DFT results

hybrid DFT (HSE06) predicts that BaAu2Bi2 (space group P21/m) has a density of states within about 0.2 eV of the Fermi energy of 0.302 states/eV per atom. SevenNet-0 (machine-learned potential) predicts that Zn₂MgGe₃As₆ (space group C2) has an enthalpy of formation of -0.20 eV per atom. r2SCAN+rVV10 gives Cd₆SSe₂Te₃ (space group Pm) a cell volume per atom of 30.7 Å³/atom. DFT (PBEsol) predicts that cristobalite-type PNO (space group I2₁2₁2₁) (uniaxial [100] strain of +1.6%, laterally clamped) has an ε(0) of 6.3. DFT (r2SCAN) gives Ba₂SeH₂ (space group P3̄m1) (remark: without LO-TO splitting) an ω_max(Γ) of 754 cm⁻¹. hybrid DFT (HSE06) predicts that Ba2SrNAs (space group P4/mmm) has a cell volume per atom of 30.0 Å³/atom. DFT (PBEsol) predicts that Hf3NbCN3 (space group Amm2) has a cell volume per atom of 11.4 Å³/atom. DFT (PBEsol) predicts that Zn₃Hg₂CdTe₆ (space group P3m1) (remark: without LO-TO splitting) has an ω_max(Γ) of 188 cm⁻¹. DFT (PBEsol) predicts that InTlFr₂Br₆ (space group Fm3̄m) has a directionally averaged hole effective mass (harmonic mean) of 0.544 m_e, a G_Hill of 6.31 GPa, a VRH-averaged elastic modulus E of 17.01 GPa, an elastic stiffness c11 of 39.94 GPa and an elastic stiffness c12 of 8.08 GPa. PBEsol+U predicts that ZnBeS₂ (space group Pmc2₁) has a frequency of the lowest Γ-point optical mode (negative values denote imaginary frequencies) of 77.67 cm⁻¹. WC predicts that GaCo₂Ge (space group Fm3̄m) (biaxially strained by +4.5% in the (001) plane) has a calculated E_gap of 0.00 eV. hybrid DFT (HSE06) predicts that ZrTaFe2 (space group P4/mmm) has a net magnetic moment μ of 0.76 μB per atom.